monoclinic ZrO2, Nb dopant on a Zr site (Nb_Zr), μ_tot(q = +1) = 0 μB, μ_tot(q = 0) = 1 μB by DD-r²SCAN (remark: such barriers missed their lab check, and real ones can be far lower) => Marcus capture barrier (electron capture at charge +1) 0.24 eV
diamond cubic Si (Fd-3m), Ge on Si's site next to Pt on Si's site, net spin 0 μB at charge 0 and 1 μB at charge -1 by DFT (r2SCAN) (remark: the spin is unsure; the pair isn't bound at some charges; other motions may carry the capture; the carrier changes its orbital on the way; such barriers missed their lab check, and real ones can be far lower) => Marcus capture barrier (hole capture at charge -1) 0.83 eV
cubic Y2O3 (Ia-3), vanadium (V, which isn't a vacancy) on Y's site, on the Y site with 6 O neighbours at a mean 2.28 Å, net spin 0 μB at charge +2 and 1 μB at charge +1 by hybrid DFT (HSE06) (remark: such barriers missed their lab check, and real ones can be far lower) => Marcus capture barrier (electron capture at charge +2) 0.98 eV
InGaZnO4 (P2/m), Hf on In's site next to a vacancy of Ga, with its cations ordered, on the In site with 6 O neighbours at a mean 2.19 Å, net spin 3 μB at charge +3 and 2 μB at charge +2 by DD-r²SCAN (remark: the same atoms are lower as another defect; the spin is unsure; an unsure charge correction; such barriers missed their lab check, and real ones can be far lower) => Marcus capture barrier (electron capture at charge +3) 0.60 eV, Marcus capture barrier (hole capture at charge +2) 0.00 eV
tetragonal rutile SnO2, P dopant on an O site (P_O), net spin moment: 0 μB for charge +7, 1 μB for charge +6, metastable defect configuration for charge +6 by hybrid DFT (HSE06) (remark: it has rearranged away from the named sites; one charge is never the lowest (negative U); an unsure charge correction; from an extrapolated curve; such barriers missed their lab check, and real ones can be far lower) => Marcus capture barrier (electron capture at charge +7) 0.19 eV, Marcus capture barrier (hole capture at charge +6) 0.13 eV
wurtzite ZnO, Ir dopant on a Zn site (Ir_Zn), μ_tot(q = +1) = 2 μB, μ_tot(q = 0) = 3 μB by DFT (r2SCAN) (remark: one charge would lose its carrier to a band; one vibration describes it poorly; from an extrapolated curve; such barriers missed their lab check, and real ones can be far lower) => Marcus capture barrier (electron capture at charge +1) 0.35 eV, Marcus capture barrier (hole capture at charge 0) 0.00 eV
hexagonal La2O3 (P-3m1, trigonal), N dopant on an O site (N_O), net spin moment: 0 μB for charge +1, 1 μB for charge 0, metastable defect configuration for charge 0 by DFT (r2SCAN) (remark: one charge is never the lowest (negative U); the host also self-traps holes; from an extrapolated curve; such barriers missed their lab check, and real ones can be far lower) => Marcus capture barrier (hole capture at charge 0) 1.77 eV
alpha-quartz SiO2 (P3221), C on O's site next to a vacancy of O, net spin 2 μB at charge 0 and 1 μB at charge -1 by DFT (r2SCAN) (remark: the spin is unsure; a lower electronic state was found; such barriers missed their lab check, and real ones can be far lower) => Marcus capture barrier (electron capture at charge 0) 0.80 eV, Marcus capture barrier (hole capture at charge -1) 1.25 eV
β-Ga2O3 (C2/m), P on O's site, on the O site with 4 Ga neighbours at a mean 2.01 Å, net spin 0 μB at charge +5 and 1 μB at charge +4 by DD-r²SCAN (remark: it has rearranged away from the named sites; the same atoms are lower as another defect; one charge is never the lowest (negative U); an unsure charge correction; the carrier changes its orbital on the way; the host also self-traps holes; from an extrapolated curve; such barriers missed their lab check, and real ones can be far lower) => Marcus capture barrier (hole capture at charge +4) 0.17 eV
wurtzite GaN (P63mc), interstitial Ta, net spin 0 μB at charge +3 and 1 μB at charge +2 by DD-r²SCAN (remark: the same atoms are lower as another defect; other motions may carry the capture; such barriers missed their lab check, and real ones can be far lower) => Marcus capture barrier (hole capture at charge +2) 1.14 eV
wurtzite AlN (P63mc), Y on Al's site, net spin 1 μB at charge +1 and 0 μB at charge 0 by DFT (r2SCAN) (remark: one charge would lose its carrier to a band; from an extrapolated curve; such barriers missed their lab check, and real ones can be far lower) => Marcus capture barrier (hole capture at charge 0) 0.27 eV
sapphire (Al2O3), As dopant on an O site (As_O), μ_tot(q = +2) = 1 μB, μ_tot(q = +1) = 0 μB by DD-r²SCAN (remark: one charge is never the lowest (negative U); such barriers missed their lab check, and real ones can be far lower) => Marcus capture barrier (hole capture at charge +1) 1.11 eV
zincblende GaP, P self-interstitial (P_i), net spin moment: 0 μB for charge +1, 1 μB for charge 0, metastable defect configuration for charge 0 by DD-r²SCAN (remark: the carrier changes its orbital on the way; such barriers missed their lab check, and real ones can be far lower) => Marcus capture barrier (hole capture at charge 0) 0.76 eV
bixbyite In2O3 (Ia-3), interstitial H next to interstitial O, net spin 1 μB at charge +2 and 0 μB at charge +1, in a metastable form at charge +1 by hybrid DFT (HSE06) (remark: the pair isn't bound at some charges; from an extrapolated curve; such barriers missed their lab check, and real ones can be far lower) => Marcus capture barrier (electron capture at charge +2) 0.06 eV